Calculated properties

According to LAK on r2SCAN geometries, an H atom (neighbours In at 1.92 Å (which has 5 O), In at 2.25 Å (5 O); nearest O at 2.75 and 2.80 Å) at an O vacancy holding one H (charge -1; as H on metal; the missing O was bonded to 3 In and 1 Ga; nearest metals In at 2.1 Å, In at 2.3 Å, Ga at 2.4 Å, In at 2.6 Å and Ga at 3.7 Å) in a-InGaZnO$_4$ (remark: such values missed their lab check, which had only other elements; a learned potential made the glass; metals trap two of the electrons, and in HSE06 such forms are almost never as stable as charge +1) has a quadrupole coupling C_Q of ²H of 0.030 MHz and a field-gradient asymmetry η of 0.58.
According to DFT (r2SCAN), an H atom (neighbours Zn at 1.64 Å (which has 3 O), In at 2.05 Å (4 O); nearest O at 2.51 and 2.68 Å) at interstitial H (charge -1; as H on metal; nearest metals Zn at 1.6 Å, In at 2.0 Å, Zn at 2.8 Å, Zn at 3.5 Å and Zn at 3.6 Å) in amorphous In-Ga-Zn-O (In:Ga:Zn = 2:1:2) (remark: such values missed their lab check, which had only other elements; a learned potential made the glass; usually not the lowest form at this charge) has a quadrupole coupling C_Q of ²H of 0.044 MHz and a field-gradient asymmetry η of 0.69.
According to LAK on r2SCAN geometries, an H atom (of a hydroxyl; nearest O at 1.005 and 1.66 Å; its O has In at 2.13 Å (which has 5 O), In at 2.13 Å (6 O), In at 2.53 Å (3 O)) at interstitial H (charge -1; as a hydroxyl; nearest metals In at 2.6 Å, In at 2.6 Å, Ga at 2.6 Å, In at 3.0 Å and In at 3.1 Å) in amorphous In-Ga-Zn-O (In:Ga:Zn = 2:1:1) (remark: such values missed their lab check, which had only other elements; a learned potential made the glass; it may ionize in a larger cell; metals trap two of the electrons, and in HSE06 such forms are almost never as stable as charge +1; includes a lasting rearrangement of the glass) has a quadrupole coupling C_Q of ²H of 0.181 MHz and a field-gradient asymmetry η of 0.06.
According to DFT (r2SCAN), an H atom (neighbours In at 1.80 Å (which has 4 O), In at 2.00 Å (6 O); nearest O at 2.35 and 2.35 Å) at interstitial H (charge -1; as H on metal; nearest metals In at 1.8 Å, In at 2.0 Å, Ga at 2.8 Å, In at 3.0 Å and Ga at 3.1 Å) in a-In-Ga-O (cation ratio In:Ga = 3:1) (remark: such values missed their lab check, which had only other elements; a learned potential made the glass; usually not the lowest form at this charge) has a quadrupole coupling C_Q of ²H of 0.075 MHz and a field-gradient asymmetry η of 0.03.
According to LAK on r2SCAN geometries, an H atom (of a hydroxyl; nearest O at 0.966 and 2.24 Å; its O has Zn at 2.03 Å (which has 5 O), In at 2.15 Å (5 O), In at 2.30 Å (6 O)) at an O vacancy holding two H (charge +2; as one H on metal and a hydroxyl; the missing O was bonded to 4 In and 1 Zn; nearest metals Zn at 2.0 Å, In at 2.3 Å, In at 2.6 Å, In at 2.7 Å and In at 2.8 Å) in amorphous In-Zn oxide (In:Zn = 5:1) (remark: such values missed their lab check, which had only other elements; a learned potential made the glass) has a quadrupole coupling C_Q of ²H of 0.298 MHz and a field-gradient asymmetry η of 0.01.
At the DFT (r2SCAN) level, an H atom (neighbours Ga at 1.66 Å (which has 4 O), Zn at 1.92 Å (3 O), In at 2.40 Å (5 O); nearest O at 2.58 and 2.60 Å) at an O vacancy holding two H (charge 0; as two H on metals; the missing O was bonded to 1 In, 2 Ga and 1 Zn; nearest metals Zn at 1.9 Å, Ga at 2.0 Å, In at 2.2 Å, Ga at 3.0 Å and Ga at 3.2 Å) in amorphous In-Ga-Zn-O (In:Ga:Zn = 1:2:1) (remark: such values missed their lab check, which had only other elements; a learned potential made the glass; includes a lasting rearrangement of the glass) shows a quadrupole coupling C_Q of ²H of 0.056 MHz and a field-gradient asymmetry η of 0.41.
According to LAK on r2SCAN geometries, an H atom (of a hydroxyl; nearest O at 0.994 and 1.78 Å; its O has Zn at 1.94 Å (which has 3 O), Zn at 2.01 Å (4 O), Zn at 2.15 Å (4 O)) at interstitial H (charge +1; as a hydroxyl; nearest metals Zn at 2.4 Å, Zn at 2.5 Å, Zn at 2.5 Å, Zn at 2.6 Å and Ga at 2.8 Å) in amorphous In-Ga-Zn-O (In:Ga:Zn = 1:3:6) (remark: such values missed their lab check, which had only other elements; a learned potential made the glass) has a quadrupole coupling C_Q of ²H of 0.209 MHz and a field-gradient asymmetry η of 0.04.
According to HSE06 on r2SCAN geometries, an H atom (neighbours In at 1.90 Å (which has 5 O), In at 2.07 Å (5 O), In at 2.35 Å (5 O); nearest O at 2.79 and 2.80 Å) at an O vacancy holding two H (charge 0; as two H on metals; the missing O was bonded to 4 In; nearest metals In at 2.0 Å, In at 2.2 Å, In at 2.3 Å, In at 2.6 Å and In at 3.7 Å) in a-In$_2$O$_3$ (remark: such values missed their lab check, which had only other elements; a learned potential made the glass) has a quadrupole coupling C_Q of ²H of 0.052 MHz and a field-gradient asymmetry η of 0.24.
According to HSE06 on r2SCAN geometries, an H atom (neighbours Ga at 1.59 Å (which has 3 O), Zn at 1.74 Å (3 O); nearest O at 2.75 and 2.83 Å) at an O vacancy holding one H (charge +1; as H on metal; the missing O was bonded to 2 Ga and 1 Zn; nearest metals Ga at 1.7 Å, Zn at 1.8 Å, Ga at 3.0 Å, Zn at 3.5 Å and Zn at 3.5 Å) in a-Ga-Zn-O (cation ratio Ga:Zn = 1:5) (remark: such values missed their lab check, which had only other elements; a learned potential made the glass; includes a lasting rearrangement of the glass) has a quadrupole coupling C_Q of ²H of 0.095 MHz and a field-gradient asymmetry η of 0.17.
According to LAK on r2SCAN geometries, an H atom (neighbours Zn at 1.63 Å (which has 3 O), Zn at 1.66 Å (3 O); nearest O at 2.49 and 2.58 Å) at interstitial H (charge -1; as H on metal; nearest metals Zn at 1.6 Å, Zn at 1.7 Å, Zn at 2.9 Å, In at 2.9 Å and Ga at 3.0 Å) in amorphous In-Ga-Zn-O (In:Ga:Zn = 5:1:3) (remark: such values missed their lab check, which had only other elements; a learned potential made the glass; usually not the lowest form at this charge) has a quadrupole coupling C_Q of ²H of 0.092 MHz and a field-gradient asymmetry η of 0.11.
According to DFT (r2SCAN), an H atom (of a hydroxyl; nearest O at 0.967 and 2.26 Å; its O has Ga at 1.84 Å (which has 4 O), In at 2.20 Å (6 O)) at interstitial H (charge -1; as a hydroxyl; nearest metals Ga at 2.5 Å, Zn at 2.7 Å, In at 2.7 Å, Zn at 3.1 Å and In at 3.2 Å) in amorphous In-Ga-Zn-O (In:Ga:Zn = 4:1:1) (remark: such values missed their lab check, which had only other elements; a learned potential made the glass; it may ionize in a larger cell; metals trap two of the electrons, and in HSE06 such forms are almost never as stable as charge +1) has a quadrupole coupling C_Q of ²H of 0.295 MHz and a field-gradient asymmetry η of 0.06.
At the HSE06 on r2SCAN geometries level, an H atom (neighbours Zn at 1.66 Å (which has 4 O), In at 1.98 Å (4 O); nearest O at 2.50 and 2.61 Å) at interstitial H (charge -1; as H on metal; nearest metals Zn at 1.7 Å, In at 2.0 Å, Ga at 2.9 Å, Zn at 2.9 Å and Zn at 3.2 Å) in amorphous In-Ga-Zn oxide (In:Ga:Zn = 3:1:2) (remark: such values missed their lab check, which had only other elements; a learned potential made the glass; usually not the lowest form at this charge) shows a quadrupole coupling C_Q of ²H of 0.044 MHz and a field-gradient asymmetry η of 0.73.
According to HSE06 on r2SCAN geometries, an H atom (neighbours Zn at 1.57 Å (which has 3 O), In at 2.14 Å (5 O); nearest O at 2.51 and 2.57 Å) at interstitial H (charge -1; as H on metal; nearest metals Zn at 1.6 Å, In at 2.1 Å, In at 2.9 Å, In at 3.0 Å and In at 3.1 Å) in amorphous In-Ga-Zn-O (In:Ga:Zn = 4:2:3) (remark: such values missed their lab check, which had only other elements; a learned potential made the glass; usually not the lowest form at this charge) has a quadrupole coupling C_Q of ²H of 0.069 MHz and a field-gradient asymmetry η of 0.30.
According to DFT (r2SCAN), an H atom (neighbours Zn at 1.63 Å (which has 3 O), Zn at 1.67 Å (3 O); nearest O at 2.41 and 2.85 Å) at an O vacancy holding one H (charge -1; as H on metal; the missing O was bonded to 1 Ga and 2 Zn; nearest metals Zn at 1.6 Å, Zn at 1.7 Å, Zn at 2.1 Å, Zn at 2.2 Å and Zn at 3.3 Å) in amorphous In-Ga-Zn oxide (In:Ga:Zn = 1:1:4) (remark: such values missed their lab check, which had only other elements; a learned potential made the glass; it may ionize in a larger cell; metals trap two of the electrons, and in HSE06 such forms are almost never as stable as charge +1; includes a lasting rearrangement of the glass) has a quadrupole coupling C_Q of ²H of 0.079 MHz and a field-gradient asymmetry η of 0.20.
According to HSE06 on r2SCAN geometries, an H atom (neighbours Ga at 1.57 Å (which has 3 O), Ga at 2.17 Å (4 O); nearest O at 2.40 and 2.50 Å) at interstitial H (charge -1; as H on metal; nearest metals Ga at 1.6 Å, Ga at 2.2 Å, Ga at 2.5 Å, Ga at 2.6 Å and Ga at 3.2 Å) in a-Ga$_2$O$_3$ (remark: such values missed their lab check, which had only other elements; a learned potential made the glass; usually not the lowest form at this charge; includes a lasting rearrangement of the glass) has a quadrupole coupling C_Q of ²H of 0.074 MHz and a field-gradient asymmetry η of 0.22.
At the DFT (r2SCAN) level, an H atom (of a hydroxyl; nearest O at 0.978 and 2.27 Å; its O has Ga at 1.90 Å (which has 4 O), Zn at 2.07 Å (5 O)) at interstitial H (charge +1; as a hydroxyl; nearest metals Ga at 2.4 Å, Zn at 2.6 Å, Zn at 2.8 Å, Ga at 2.8 Å and In at 3.0 Å) in amorphous In-Ga-Zn-O (In:Ga:Zn = 1:1:2) (remark: such values missed their lab check, which had only other elements; a learned potential made the glass) shows a quadrupole coupling C_Q of ²H of 0.261 MHz and a field-gradient asymmetry η of 0.04.